Calculated properties

Gd3Sn7 (010) (Cmmm, no. 65), terminated by Gd over Sn and, on the other side, terminated by 2 Sn over GdSn; r2SCAN meta-GGA; mean surface energy 0.73 J/m²; mean tensile surface stress averaged over directions 0.1 N/m
Sr2MgGa7 (001) (P-4m2, no. 115), terminated by a half-occupied layer of Sr over Ga; r2SCAN meta-GGA; mean surface energy 1.04 J/m²; mean tensile surface stress averaged over directions 0.9 N/m
1:2 ordered perovskite Ba3MgNb2O9 (10-10), terminated by a half-occupied layer of BaMgO over 2 O; r2SCAN meta-GGA; mean surface energy 1.21 J/m²; filled surface states above valence top 0.11 eV; mean tensile surface stress averaged over directions -0.2 N/m
AgMnSnS4 (011) (Imma, no. 74), terminated by Sn over Ag and, on the other side, terminated by Ag over 3 S; r2SCAN meta-GGA; mean surface energy 0.46 J/m²; mean tensile surface stress averaged over directions 0.4 N/m
ScNiSn (P-62m), (11-20) surface, ending in 2 Sc over Sn and, on the other side, ending in Sc over 3 Ni; r2SCAN meta-GGA; mean surface energy 1.55 J/m²; mean tensile surface stress averaged over directions 0.3 N/m
ordered Ba0.0625Sr0.9375 (001) (P4/mmm, no. 123), terminated by 2 Sr over 2 Sr, 2 Sr, 2 Sr, 2 Sr, 2 Sr and BaSr and, on the other side, terminated by 2 Sr over BaSr; r2SCAN meta-GGA; mean surface energy 0.36 J/m²; mean tensile surface stress averaged over directions 0.2 N/m
antiperovskite Co3ZnC (100), terminated by CoZn over Co2C and, on the other side, terminated by Co2C over CoZn; r2SCAN meta-GGA; mean surface energy 1.88 J/m²; mean tensile surface stress averaged over directions 2.2 N/m
YMg5Rh (010) (Cmcm, no. 63), terminated by 2 Mg over Y and, on the other side, terminated by 2 Mg over 2 Mg and Y; r2SCAN meta-GGA; mean surface energy 0.94 J/m²; mean tensile surface stress averaged over directions 0.9 N/m
Cu2CoSn3S8 (01-12) (R-3m, no. 166), terminated by S over Sn2S2 and, on the other side, terminated by Cu over CoSnS4; r2SCAN meta-GGA; mean surface energy 0.50 J/m²; mean tensile surface stress averaged over directions 1.4 N/m
Sc2FeZnC (P4/mmm), (100) surface, ending in ScFeC over ScZn and, on the other side, ending in ScZn over ScFeC; r2SCAN meta-GGA; mean surface energy 1.52 J/m²; mean tensile surface stress averaged over directions 1.3 N/m
Zr5Sn3N (0001) (P6_3/mcm, no. 193), terminated by Zr3Sn3 over Zr2N and, on the other side, terminated by Zr2N over Zr3Sn3; r2SCAN meta-GGA; mean surface energy 1.60 J/m²; mean tensile surface stress averaged over directions 1.2 N/m
Ba4Ir2O9 (0001) (P-3m1, no. 164), terminated by BaO3 over Ir and, on the other side, terminated by Ba over BaO3; r2SCAN meta-GGA; mean surface energy 0.79 J/m²; mean tensile surface stress averaged over directions 0.9 N/m
SmAuGe (P63mc), (10-12) surface, ending in Au over Ge and 2 Sm and, on the other side, ending in Ge over Au and 2 Sm; r2SCAN meta-GGA; mean surface energy 1.10 J/m²; mean tensile surface stress averaged over directions 0.9 N/m
Cu2ZnSiSeS3 (001) (Cm, no. 8), terminated by a half-occupied layer of Cu over 2 S and, on the other side, terminated by a half-occupied layer of Cu over Se; r2SCAN meta-GGA; mean surface energy 0.47 J/m²; mean tensile surface stress averaged over directions -0.2 N/m
Co3CuN (111) (Pm-3m, no. 221), terminated by N over Co3Cu and, on the other side, terminated by Co3Cu over N; r2SCAN meta-GGA; mean surface energy 2.02 J/m²; mean tensile surface stress averaged over directions 1.9 N/m
Y3InO (110) (Pm-3m, no. 221), terminated by 2 Y over YInO and, on the other side, terminated by YInO over 2 Y; r2SCAN meta-GGA; mean surface energy 1.26 J/m²; mean tensile surface stress averaged over directions 1.4 N/m
Fe2Si (11-20) (P-62m, no. 189), terminated by Fe over 3 Si and, on the other side, terminated by 2 Fe over Fe; r2SCAN meta-GGA; mean surface energy 2.31 J/m²; mean tensile surface stress averaged over directions 2.0 N/m
ordered Hf0.25Zr0.75C (100) (Pm-3m, no. 221), terminated by Zr2C2 over HfZrC2 and, on the other side, terminated by HfZrC2 over Zr2C2; r2SCAN meta-GGA; mean surface energy 1.75 J/m²; mean tensile surface stress averaged over directions 2.9 N/m
Ti5GaSb2 (110) (I4/mcm, no. 140), terminated by Ti2Sb2 over 2 Ti and, on the other side, terminated by 2 Ti over Sb; r2SCAN meta-GGA; mean surface energy 1.71 J/m²; mean tensile surface stress averaged over directions 2.1 N/m
TlBi2 (0001) (P6/mmm, no. 191), terminated by Tl over 2 Bi and, on the other side, terminated by 2 Bi over Tl; r2SCAN+rVV10; mean surface energy 0.48 J/m²; mean tensile surface stress averaged over directions 0.0 N/m
TiPd6In (P4/mmm), (100) surface, ending in TiPd2In over 4 Pd and, on the other side, ending in 4 Pd over TiPd2In; r2SCAN meta-GGA; mean surface energy 1.80 J/m²; mean tensile surface stress averaged over directions 1.8 N/m
Zr5FeSb3 (0001) (P6_3/mcm, no. 193), terminated by Zr2Fe over Zr3Sb3 and, on the other side, terminated by Zr3Sb3 over Zr2Fe; r2SCAN meta-GGA; mean surface energy 1.38 J/m²; mean tensile surface stress averaged over directions 1.6 N/m
Dy2CoGa8 (001) (P4/mmm, no. 123), terminated by 2 Ga over DyGa and, on the other side, terminated by DyGa over 2 Ga; r2SCAN meta-GGA; mean surface energy 0.86 J/m²; mean tensile surface stress averaged over directions 1.7 N/m
YIrO5 (001) (C2/c, no. 15), terminated by YO over O and, on the other side, terminated by O over O and Ir; r2SCAN meta-GGA; mean surface energy 0.97 J/m²; mean tensile surface stress averaged over directions -0.3 N/m